First-principles data

optB88-vdW//rev-vdW-DF2 predicts that decomposition of adsorbed CHCCCHCO to adsorbed CHCCCH and adsorbed CO on the Ir(100) surface (remark: not checked against measurements) has a reaction energy at infinite separation of the adsorbed species of -1.22 eV.
optB88-vdW//rev-vdW-DF2 predicts that the elementary step SiHCl3* → SiHCl2* + Cl* on the Ni/Si-terminated NiSi(111) surface precovered by 0.6 iPr-dad nm⁻² (1.54 nm² cell, iPr-dad: 1,4-diisopropyl-1,4-diazabutadiene) (remark: not checked against measurements) has a reaction energy at infinite separation of the adsorbed species of -1.49 eV.
r²SCAN+rVV10 gives the reaction P=O + HCl → P(Cl)-OH of one molecule with one P=O bond in BPSG oxide with atomic ratios B/Si = 3/14 and P/Si = 2/14 (simulation cell Si28B6P4O75) (at one 1.45 Å bond picked as typical, with the attacked P bonded to O at 1.45, O at 1.57, O at 1.57 and O at 1.58 Å, and the double bond's O to 1 P) (remark: this method missed its lab check on reaction energies; the glass is a bond-switching model) a ΔE_rxn (vs. free molecule + empty glass, negative = favourable) of 0.77 eV.
RPBE//r²SCAN+rVV10 gives the reaction O-H* + VCl4 → O-VCl3* + HCl (first ligand exchange) on hydroxylated alpha-Al2O3 (0001) surface with 15.3 bridging OH groups per square nanometre (1.37 nm² cell) (remark: not checked against measurements) a ΔE_rxn from the separated reactants to the separated products, at the most favourable site found of -0.23 eV.
r²SCAN+rVV10//rev-vdW-DF2 gives surface Al–CH3CH(CH2)CH3 bond scission, Al(CH3CH(CH2)CH3)2(CH2CHCH2)* → Al(CH3CH(CH2)CH3)(CH2CHCH2)* + CH3CH(CH2)CH3*, on the Al-terminated (100) surface of NiAl (remark: this method puts whole depositions too far uphill) a reaction energy at infinite separation of the adsorbed species of -0.57 eV.
optB88-vdW//rev-vdW-DF2 gives the transfer of one hydrogen atom from H2O* to the surface, leaving OH*, on Ru(10-15) initially covered with 1.8 EtCp groups/nm² (1.69 nm² cell) (remark: not checked against measurements) a reaction energy at infinite separation of the adsorbed species of -0.84 eV.
rev-vdW-DF2 predicts that Al(CH3CH(CH2)CH3)2(Me-amd)* → Al(CH3CH(CH2)CH3)2* + Me-amd* on the Al/Ru-terminated RuAl(110) surface (Me-amd: N,N'-dimethylacetamidinate) (remark: this method puts whole depositions too far uphill) has a reaction energy at infinite separation of the adsorbed species of -0.05 eV.
optB88-vdW//rev-vdW-DF2 predicts that the reaction HfHCpCl* → HfHCl* + (Cp)* on Hf/N-terminated HfN(100) (remark: this method puts whole depositions too far uphill) has a reaction energy at infinite separation of the adsorbed species of 0.77 eV.
PBE0-D3(BJ) on r²SCAN+rVV10 geometries predicts that the reaction Si-O + CH3OH → Si-OCH3 + H-O of one molecule with one Si-O bond in Si32C16O48H32 model of organosilicate glass (SiCOH) in which one bridge in four is CH2 (at one 1.62 Å bond picked as typical, with the attacked Si bonded to 4 O, and the leaving O to 2 Si at an angle of 128° to the bond) (remark: the same calculation in r2SCAN+rVV10 missed its lab check on reaction energies; the glass is a bond-switching model) has a ΔE_rxn (vs. free molecule + empty glass, negative = favourable) of 1.19 eV.
optB88-vdW//rev-vdW-DF2 gives the reaction COOH* → CO2* + H* on Si-terminated HfSi(210) (axes b < c < a) (remark: not checked against measurements) a reaction energy at infinite separation of the adsorbed species of -0.73 eV.
r²SCAN+rVV10//rev-vdW-DF2 gives the reaction Hacac* → acac* + H* on Al/Cu-terminated θ-CuAl2(101) (Hacac: acetylacetone (enol), acac: acetylacetonate) (remark: not checked against measurements) a reaction energy at infinite separation of the adsorbed species of -1.12 eV.
r²SCAN+rVV10 predicts that the etch step (*Si)(*SiH)2SiH + Cl2(g) → (*SiH)2SiHCl + *SiCl (Cl2 breaking the Si-Si back bond) on Si(110) surface with each topmost Si atom bonded to one H atom (1.25 nm² cell) (remark: not checked against measurements) has a reaction energy ΔEr (product relative to isolated reactants) of -2.51 eV.
r²SCAN+rVV10 predicts that the reaction Ge-S + HCl → Ge-Cl + H-S of one molecule with one Ge-S bond in amorphous-phase GeS2 (at one 2.14 Å bond picked for a low product, with the attacked Ge bonded to 3 S, and the leaving S to 2 Ge at an angle of 104° to the bond) (remark: this method missed its lab check on reaction energies; a learned potential made the glass; the molecule splits at another bond first; the attacked bond doesn't fully break) has a ΔE_rxn (vs. free molecule + empty glass, negative = favourable) of -0.88 eV.
r²SCAN+rVV10//rev-vdW-DF2 gives the reaction Rh(C2H4)2(acac)* → Rh(CH3C(O)CHC(CH2)O)(C2H4)2* + H* on Rh(100) (acac: acetylacetonate) (remark: this method puts whole depositions too far uphill) a reaction energy at infinite separation of the adsorbed species of -0.60 eV.
rev-vdW-DF2 predicts that the H2* + F* -> HF* + H* step on the Pt(111) slab (remark: not checked against measurements) has a reaction energy at infinite separation of the adsorbed species of -1.35 eV.
r²SCAN on r²SCAN+rVV10 geometries predicts that the reaction Si-O + HBr → Si-Br + H-O of one molecule with one Si-O bond in fluorosilicate glass (SiOF) with 7% F (modelled as Si36F8O68) (at one 1.62 Å bond picked as typical, with the attacked Si bonded to 4 O, and the leaving O to 2 Si at an angle of 150° to the bond) (remark: the same calculation in r2SCAN+rVV10 missed its lab check on reaction energies; the glass is a bond-switching model) has a ΔE_rxn (vs. free molecule + empty glass, negative = favourable) of 1.34 eV.
r²SCAN+rVV10//rev-vdW-DF2 gives the reaction SiHI2* → SiHI* + I* on Si/Ti-terminated Ti5Si3(0001) (remark: not checked against measurements; run without spin, with rev-vdW-DF2's change with spin added; the program warned about an electronic state) a reaction energy at infinite separation of the adsorbed species of -1.35 eV.
rev-vdW-DF2 gives CHCHCC* dissociation to C2H2* + C2* on Ni2Al3(10-11)-Al (remark: not checked against measurements) a reaction energy at infinite separation of the adsorbed species of 0.30 eV.
r²SCAN+rVV10 predicts that the etch step (*F)(*S)(*SH)ZnF → the surface without it + ZnF2(g) (ZnF2 leaving; once the site has reacted with 2 HF) on zb-ZnS(110), bare (1.22 nm² cell) (remark: not checked against measurements) has a reaction energy to the separated products of 1.67 eV.
rev-vdW-DF2//r²SCAN+rVV10 predicts that the reaction O-SiMe(OMe)2* + O3 → O-Si(OMe)2(OOOMe)* (oxidant's insertion; following O-H* + SiMe(OMe)3 → O-SiMe(OMe)2* + MeOH; the grafted Si is bonded to one O of the surface) on α-cristobalite SiO2(101) with 4.9 single silanols per nm² (1.63 nm² cell) (remark: not checked against measurements; other bonds change too) has a ΔE_rxn from the separated reactants to the product of -2.53 eV.
HSE06-D3(BJ)//r²SCAN+rVV10 gives the etch step (*Ge)2(*GeH)Ge(OH) + HCl(g) → (*Ge)2GeCl(OH) + *GeH2 (HCl breaking the Ge-Ge dimer bond) on Ge(100)-(2×1), with one OH and one H on each dimer, and every OH on the same side of the row (at the Ge that starts bonded to O at 1.80, Ge at 2.44, Ge at 2.45 and Ge at 2.51 Å, whose 2.51 Å bond breaks, 1.28 nm² cell) (remark: not checked against measurements) a reaction energy ΔEr (product relative to isolated reactants) of -0.67 eV.
r²SCAN+rVV10//rev-vdW-DF2 gives the reaction SiH3CH3* → SiH2CH3* + H* on Si-terminated CoSi2(111) precovered with 5.4 Co per nm² (1.12 nm² cell) (remark: not checked against measurements; may include the slab's own magnetism; an adsorbed state may be short-lived; it may split as it lands) a reaction energy at infinite separation of the adsorbed species of -1.11 eV.
r²SCAN on r²SCAN+rVV10 geometries gives the reaction Si-H + HBr → Si-Br + H2 of one molecule with one Si-H bond in hydrogenated amorphous silicon-carbon alloy (a-SiC:H) with 42 at.% H (model composition Si40C44H60) (at one 1.49 Å bond picked for a low product, with the attacked Si bonded to 1 H and 3 C, and the leaving H to 1 Si) (remark: the same calculation in r2SCAN+rVV10 missed its lab check on reaction energies; the glass is a bond-switching model) a ΔEr (free gas + empty glass → reacted glass + free gaseous byproduct, < 0 if favorable) of -0.81 eV.
RPBE//r²SCAN+rVV10 gives the etch step *Zr + *NH2 + HBr(g) → *Zr-Br + NH3(g) (HBr turning NH2 into NH3; once the site has reacted with 2 HBr) on clean ZrN(100) slab (1.36 nm² cell) (remark: not checked against measurements; other bonds change too) an energy of the separated products relative to the separated reactants of -1.34 eV.
optB88-vdW//rev-vdW-DF2 gives the reaction HI* → H* + I* on Mo(110) precovered with 2.3 (Cp) per nm² (1.75 nm² cell) (remark: not checked against measurements) a reaction energy at infinite separation of the adsorbed species of -2.54 eV.
ωB97M-V//r²SCAN+rVV10 predicts that the reaction O-H* + TaCl5 → O-TaCl4* + HCl (first ligand exchange) on m-ZrO2(-111) surface hydroxylated with 4.5 bridge-bonded OH per nm² (1.33 nm² cell) (remark: not checked against measurements) has a reaction energy with both reactants and products at infinite separation of -2.70 eV and a ΔE_rxn from the separated reactants to the separated products, at the most favourable site found of -2.92 eV.
optB88-vdW//rev-vdW-DF2 gives the reaction Al(CH3CH(CH2)CH3)(MeCp)* → Al(CH3CH(CH2)CH3)* + (MeCp)* on Al-terminated D023-ZrAl3(110) (remark: this method puts whole depositions too far uphill) a reaction energy at infinite separation of the adsorbed species of -0.23 eV.
r²SCAN+rVV10 predicts that the etch step *TaOF + *F → TaOF2(g) (the Ta is an adatom, and takes F from the terrace) on Ta(110) with a terrace F coverage of 7.3 nm⁻² (1.23 nm² cell) (remark: not checked against measurements; the open-shell product is less sure) has a reaction energy to the separated products of 4.87 eV and a ΔE_des of the gaseous product of 4.59 eV.
rev-vdW-DF2 gives the reaction Al(C2H5)Cl* → Al(C2H5)* + Cl* on Al/Cu-terminated η2-CuAl(001) (axes b < c < a) (remark: this method puts whole depositions too far uphill) a reaction energy at infinite separation of the adsorbed species of 0.11 eV.
optB88-vdW//rev-vdW-DF2 gives the surface reaction MoF6(ads) + SiH3(ads) → MoF5(ads) + SiH3F(ads) on Si-terminated Mo5Si3(110) (remark: this method puts whole depositions too far uphill) a reaction energy at infinite separation of the adsorbed species of -1.16 eV.
RPBE//rev-vdW-DF2 gives the reaction Mo(N(CH3)2)4* + H* → Mo(N(CH3)2)3* + HN(CH3)2* on Si-terminated tetragonal MoSi2(112) (remark: this method puts whole depositions too far uphill) a reaction energy at infinite separation of the adsorbed species of -2.31 eV.
rev-vdW-DF2 on r²SCAN+rVV10 geometries predicts that the reaction Al-O + HCl → Al-Cl + H-O of one molecule with one Al-O bond in amorphous-phase HfAl2O5 (at one 1.85 Å bond picked as typical, with the attacked Al bonded to 4 O, and the leaving O to 3 Al at angles of 119° and 121° to the bond) (remark: the same calculation in r2SCAN+rVV10 missed its lab check on reaction energies; a learned potential made the glass; other bonds change too; the search is unsure in glasses with a metal; the molecule falls apart with no barrier; includes a lasting rearrangement of the glass) has a ΔE_rxn (vs. free molecule + empty glass, negative = favourable) of 2.10 eV.